Crystal, Symmetry, System, Method, Remark, Result
monoclinic Ag2Al2CdHg3S8, "C2, no. 5", -, HSE, -, volume 23.9 Å³/atom
orthorhombic GeHf, "Cmcm, no. 63", "(010) face, 10.0 Å thick film", r2SCAN+D3(BJ)+SOC, -, average DOS within approximately ±0.2 eV of the Fermi level 0.534 states/eV per atom
monoclinic Co4Hf2ScSi4, "C2/m, no. 12", "neutral Hf(Co), simulation box of 33 atoms", HSE, -, average DOS within approximately ±0.4 eV of the Fermi level 0.313 states/eV per atom
cubic AgCo4Hf, "F-43m, no. 216", -, r2SCAN+rVV10, -, average DOS within approximately ±0.4 eV of the Fermi level 0.924 states/eV per atom; spin polarization around the Fermi energy -56.18 %; max. atomic spin moment ms 1.742 μ_B
triclinic Pd3SiSr3, "P-1, no. 2", -, GGA-PBEsol, -, average DOS within approximately ±0.4 eV of the Fermi level 0.473 states/eV per atom
tetragonal AuCuPtTi, "I-4m2, no. 119", "(100) face, 9.7 Å thick film", r2SCAN+SOC, -, vacuum work function 4.99 eV
cubic CoFePt6, "Fm-3m, no. 225", -, MACE-MPA-0 (machine-learned potential), -, formation energy -0.13 eV atom⁻¹
orthorhombic HgLa2Pd4Zn3, "C222, no. 21", -, r²SCAN, -, shear sound speed (polycrystalline) 1.292 km s⁻¹; θD from the mean sound velocity 160.6 K
trigonal sodium hexafluoroiridate(IV) (Na2IrF6), "P-31m, no. 162", "neutral V(F), simulation box of 27 atoms", HSE, -, theoretical HOMO-LUMO gap 0.799 eV; M_tot per cell 2 μ_B; max. atomic spin moment ms 0.636 μ_B
Al6Ta, -, "film with its surfaces parallel to the (101) planes, around 8 Å thick, {771} surface in the parent cubic setting, substitutional In on the outermost Al sites", GGA-PBEsol, -, theoretical energy band gap 0.00 eV
monoclinic AsFe4Nb2P3Zr2, "Pm, no. 6", -, PET-OMat-S (machine-learned potential), -, VRH shear modulus G 107.3 GPa; aggregate Young's modulus Y (VRH) 274.9 GPa; max. Γ phonon freq. (computed cell) 410.4 1/cm; ΔH_mix relative to ZrNbFe2P2 (Pmn21) and ZrNbFe2As2 (Pmn21) 5.807 meV atom⁻¹; Poisson's ratio (Voigt–Reuss–Hill average) 0.280; longitudinal wave speed cL in a polycrystal 6.771 km s⁻¹
tetragonal dizirconium silicide (Zr2Si), "I4/mmm, no. 139", "(100) face, 5.8 Å thick film", HSE, doubtful: it includes the strain energy of another functional's geometry, surface energy γ 1.94 J/m²